NbPt2S3Te3 (Cm) was studied in r2SCAN+rVV10, where its formation energy equals -0.46 eV per atom.

Within r2SCAN+D3(BJ)-ATM, RhAg3Zn4 (P4/mmm) (remark: doubtful: it includes the strain energy of another functional's geometry) is found to have a formation energy of -0.15 eV per atom.

Within r2SCAN, SrCd2Ge2 (I4/mmm) is found to have a formation energy of -0.36 eV per atom.

Li4ZnN2 (R-3m) was studied in PET-OMAD-S+D3(BJ) (machine-learned potential), where its formation energy equals -0.54 eV per atom.

Hf3ZrIr4Ni4 (Cm) was studied in HSE06, where its formation energy equals -0.70 eV per atom.

Within HSE06, Cd3Zn2Te4Se (Cm) is found to have a formation energy of -0.63 eV per atom.

Within PBEsol, Ga2Al3PAs4 (R3m) is found to have a formation energy of -0.40 eV per atom.

WSeTe (C2/m) was studied in vdW-DF (remark: doubtful: it includes the strain energy of another functional's geometry), where its formation energy equals -0.12 eV per atom.

Within r2SCAN, a 2D form of CoTeI (Pmmn) (1 monolayer) (remark: doubtful: it includes the strain energy of another functional's geometry) is found to have a formation energy of -0.21 eV per atom.

Within PBEsol, VMoNi12InGa (I4mm) is found to have a formation energy of -0.21 eV per atom.

Within HSE06, Ga2AlSb3 (P63mc) is found to have a formation energy of -0.25 eV per atom.

Within MS0, MgBiO3 (R-3) (remark: doubtful: it includes the strain energy of another functional's geometry) is found to have a formation energy of -1.71 eV per atom.

Hg2Zn6S6TeSe (Pm) was studied in MACE-MPA-0+D3(BJ) (machine-learned potential), where its formation energy equals -0.60 eV per atom.

Within HSE06, Hf3Ti3GeSi2 (P-62m) (remark: doubtful: it includes the strain energy of another functional's geometry) is found to have a formation energy of -0.79 eV per atom.

Within HSE06, Mg3Y3Au2Ag (P-62m) is found to have a formation energy of -0.59 eV per atom.

V2Pd (P4/nmm) was studied in PET-OMat-S (machine-learned potential), where its formation energy equals -0.18 eV per atom.

Within MACE-MPA-0+D3(BJ) (machine-learned potential), ZrPbO4 (I41md) is found to have a formation energy of -2.24 eV per atom.

Within PET-OMat-S (machine-learned potential), Na3AgAu2C6 (C2/m) is found to have a formation energy of 0.23 eV per atom.

Within r2SCAN-L, ErAu4 (I4/m) (remark: doubtful: it includes the strain energy of another functional's geometry) is found to have a formation energy of -0.53 eV per atom.

Within revTPSS, In2AsPS6 (Imm2) (remark: doubtful: it includes the strain energy of another functional's geometry) is found to have a formation energy of -0.13 eV per atom.

V2TiMoS8 (Pmm2) was studied in r2SCAN+D3(BJ), where its formation energy equals -1.14 eV per atom.

PtNi2Sn4 (R-3m) was studied in HSE06 (remark: doubtful: it includes the strain energy of another functional's geometry), where its formation energy equals -0.38 eV per atom.

Within TM, VMo4Si10 (I4/mmm) (remark: doubtful: it includes the strain energy of another functional's geometry) is found to have a formation energy of -0.68 eV per atom.

Ta4Cr3C7 (R3) was studied in PBEsol, where its formation energy equals -0.30 eV per atom.

Y2NO (R-3m) was studied in SevenNet-0 (machine-learned potential), where its formation energy equals -2.34 eV per atom.

Ba5Sr4Mg (P4/mmm) was studied in r2SCAN+SOC (remark: doubtful: it includes the strain energy of another functional's geometry), where its formation energy equals 0.00 eV per atom.

In5P2As3 (I-4m2) was studied in PET-OMat-S+D3(BJ) (machine-learned potential), where its formation energy equals -0.17 eV per atom.

Within LAK, TiSi3O8 (P3m1) (remark: doubtful: it includes the strain energy of another functional's geometry) is found to have a formation energy of -3.06 eV per atom.

Ti2TaP (Cmcm) was studied in PBEsol, where its formation energy equals -0.86 eV per atom.

Y2VIrRh2 (C2/m) was studied in optPBE-vdW, where its formation energy equals -0.78 eV per atom.

Within r2SCAN, Mg2CrFeAl2O8 (Imm2) (remark: not the ground state) is found to have a formation energy of -2.66 eV per atom.

Within HSE06, La2In (Pnma) (remark: doubtful: it includes the strain energy of another functional's geometry) is found to have a formation energy of -0.48 eV per atom.